Computed values

Formula, Symmetry, Case, Functional, Result
wurtzite ZnO, P63mc, "In on Zn's site next to a vacancy of Zn, charge +1, spin 1, about Cs symmetry, nucleus: In with 4 O at 1.99 to 2.14 Å, part of the defect, 4.57 Å from the atom with the most spin", r2SCAN on HSE06 geometries, ∫(ρ↑ − ρ↓) dV over the atom's Voronoi cell -0.001 electrons
monoclinic HZO, "Pc, No. 7", "silicon substitutional on hafnium, polar orthorhombic phase, Hf and Zr in alternate (001) planes, charge -1, spin 1/2, about C1 symmetry, nucleus: Hf with 7 O at 2.11 to 2.26 Å, 3.28 Å from the atom with the most spin", DFT-HSE06, ∫(ρ↑ − ρ↓) dV over the atom's Voronoi cell 0.007 electrons; d-orbital spin population in the atom's PAW sphere 0.007 electrons